## orthorhombic Na2MgCoF7 (Imma)
HSE results
size of the largest magnetic moment inside any cobalt atomic sphere: 3.23 Bohr magnetons
size of the largest magnetic moment inside any fluorine atomic sphere: 0.11 Bohr magnetons

## trigonal KCeCdBr6 (P-31c)
HSE results
size of the largest magnetic moment inside any cerium atomic sphere: 0.99 Bohr magnetons

## orthorhombic NiMn2O4 (nickel manganite) (Fdd2)
HSE results
size of the largest magnetic moment inside any manganese atomic sphere: 3.31 Bohr magnetons
size of the largest magnetic moment inside any nickel atomic sphere: 1.69 Bohr magnetons

## monoclinic TlCuVCl5 (C2/c)
HSE results
size of the largest magnetic moment inside any vanadium atomic sphere: 1.78 Bohr magnetons

## triclinic C24H24CuN6O8S2 (P-1)
HSE results
size of the largest magnetic moment inside any copper atomic sphere: 0.74 Bohr magnetons

## tetragonal Sr2CuO2Se (P4/mmm)
HSE results
size of the largest magnetic moment inside any copper atomic sphere: 0.67 Bohr magnetons

## monoclinic MgMn2Si4O12 (C2)
HSE results
size of the largest magnetic moment inside any manganese atomic sphere: 3.33 Bohr magnetons

## monoclinic MnICl (P2_1/c)
HSE results
size of the largest magnetic moment inside any manganese atomic sphere: 4.50 Bohr magnetons

## RbLiMoCl6 (C2)
HSE results
size of the largest magnetic moment inside any molybdenum atomic sphere: 1.39 Bohr magnetons

## rhombohedral NiCoCm2O6 (R-3)
HSE results
largest absolute value of the integrated magnetization in a Cm atomic sphere: 6.42 Bohr magnetons
size of the largest magnetic moment inside any nickel atomic sphere: 1.60 Bohr magnetons
size of the largest magnetic moment inside any cobalt atomic sphere: 1.31 Bohr magnetons

## orthorhombic La9Ni5O19 (Fmm2)
HSE results
size of the largest magnetic moment inside any nickel atomic sphere: 1.64 Bohr magnetons
size of the largest magnetic moment inside any oxygen atomic sphere: 0.19 Bohr magnetons

## tetragonal CuMnFeO4 (P4_122)
HSE results
size of the largest magnetic moment inside any iron atomic sphere: 4.00 Bohr magnetons
size of the largest magnetic moment inside any manganese atomic sphere: 2.92 Bohr magnetons
size of the largest magnetic moment inside any oxygen atomic sphere: 0.24 Bohr magnetons
size of the largest magnetic moment inside any copper atomic sphere: 0.22 Bohr magnetons

## monoclinic Fe4(PO4)3 (Cc)
HSE results
size of the largest magnetic moment inside any iron atomic sphere: 4.02 Bohr magnetons

## tetragonal AlVSbO6 (P4_2nm)
HSE results
size of the largest magnetic moment inside any vanadium atomic sphere: 0.82 Bohr magnetons

## monoclinic Pb2V5O12 (P2/c)
HSE results
size of the largest magnetic moment inside any vanadium atomic sphere: 0.71 Bohr magnetons

## monoclinic Ti2Si2O7 (C2/m)
HSE results
size of the largest magnetic moment inside any titanium atomic sphere: 0.73 Bohr magnetons